r2SCAN+rVV10//rev-vdW-DF2 run on SiClN(CH3)2* dissociation to N(CH3)2* + SiCl* on Si-terminated TiSi2 (C54) (111) (remark: not checked against measurements) finished: reaction energy for separately adsorbed reactants and products = 0.17 eV